First-principles data

When BaCo2Sn2 [I4/mmm] is calculated with r2SCAN+rVV10, the average DOS within approximately ±0.2 eV of the Fermi level is 0.856 states/eV per atom, the spin polarization around the Fermi energy is -33.52 % and the highest spin moment of any atom is 1.629 μB. When Sc3InB4 [Pmmm, no. 47] is calculated with DFT (LDA), the average DOS within approximately ±0.2 eV of the Fermi level is 0.389 states/eV per atom. We ran TM on Mo4Al3 [P6/mmm, no. 191] and found that its average DOS within approximately ±0.2 eV of the Fermi level is 0.588 states/eV per atom. We ran OFR2 on Ru3Ir [P-6m2, no. 187] and found that its average DOS within approximately ±0.2 eV of the Fermi level is 0.764 states/eV per atom, its mean Fermi velocity ⟨v_F⟩ is 6.043 10⁵ m/s and its total energy with respect to the P63/mmc structure is 25.70 meV atom⁻¹.